According to an optimally tuned hybrid with spin-orbit coupling, Te3SeO8 (space group P-1, No. 2) has a calculated band gap E_g of 4.41 eV.
At the DFT (r2SCAN) level, Li4LuSc3C2O4 (space group R-3m, No. 166) shows a D_calc of 4.74 g/cm3, an energy above the convex hull of competing phases of 29 meV/atom and a cohesive energy of 5.55 eV per atom.
At the linear response in r2SCAN level, TiPt5Hg2 (space group P4/mmm, No. 123) shows an electron-phonon coupling constant λ (r2SCAN) of 0.19.
At the HSE06, with r2SCAN's spin-orbit correction and a shift set by hand level, TiNBr (space group P4/nmm) (wavelength: 850, thickness: 1500, diameter: 30, bias: 3, gap: HSE06, bands: hse06, shift: -0.2) (remark: with an input set by hand) shows a calculated bandgap of the photodiode absorber of 1.27 eV.
According to r2SCAN+rVV10, copper aluminum ditelluride (space group Pmc21, No. 26) has a V/N of 27.1 Å³ per atom.
According to Meep, on r2SCAN, ErHf3Ru4 (space group Im-3m, No. 229) has an ER of the wire-grid polarizer (WGP) at 365 nm of 41.4 dB and a wire-grid transmittance T at λ = 365 nm of 62 %.
According to perturbation theory (r2SCAN), Rb4NbInP4 (space group I222, No. 23) (temperature: 900, bands: hse06, carriers: holes, doping: 19) has an ε_∞ (AMSET input) of 5.2.
According to DFT (r2SCAN), an Ag2AuGe2Si3P6(211) slab (space group I-42m, No. 121) (remark: may be polar) has a surface energy γ of 1.01 J/m^2.
According to hybrid DFT (HSE06), HfB2O5 (space group Pbcn, No. 60) has a calculated band gap E_g of 6.89 eV.
At the DFT (r2SCAN) level, GaSi2PO2N4 (space group I-42d, No. 122) shows a lattice contribution to the thermal conductivity along a at 300 K (Boltzmann transport, r2SCAN functional) of 47.73 W/(m K), a κ_ph(300 K) parallel to b from the Peierls–Boltzmann equation at the r²SCAN level of 47.73 W/(m K), a κ_L,c(300 K) from DFT (r2SCAN) + phonon BTE of 43.15 W/(m K), a thermal-conductivity-weighted median phonon mean free path at 300 K from r2SCAN BTE calculations of 282.3 nm, an isotopically pure average lattice thermal conductivity at 300 K (r2SCAN, BTE) of 47.36 W/(m K) and a 4-phonon to total scattering rate ratio for heat-carrying modes (phonon BTE, r2SCAN, 300 K) of 2.7 %.
At the HSE06, with a core hole level, Fe2Sb2O(CO2)2F14 (space group P1, No. 1) (element: O) shows a spread of O 1s binding energies across sites (HSE06) of 2.63 eV.
According to DFT (r2SCAN), Dy2Ir2In (space group P4/mbm, No. 127) (remark: 4f moments left out) has a net magnetization of 0.00 μ_B/atom.
At the phonons at Γ and the response to a field (r2SCAN+rVV10) level, CsKIn2Sb8 (space group P2) (temperature: 600, carriers: electrons, doping: 19) shows a total (electronic + ionic) dielectric constant passed to AMSET of 13.6 and a polar phonon effective energy ħω_eff of 11 meV.
At the r2SCANh, of the electrons alone, at long wavelengths level, Ga4Al2P4S3 (space group Pmn21, No. 31) shows a double refraction of 0.130 and a refraction index of 2.570.
At the phonons at Γ and the response to a field (r2SCAN+rVV10) level, TlCuHfSe3 (space group Cmcm, No. 63) (temperature: 600, carriers: electrons, doping: 19) shows a total (electronic + ionic) dielectric constant passed to AMSET of 38.9 and a polar phonon effective energy ħω_eff of 17 meV.
According to DFT (r2SCAN), Zr13Tc2 (space group I4/m) has a net magnetization of 0.00 μ_B/atom.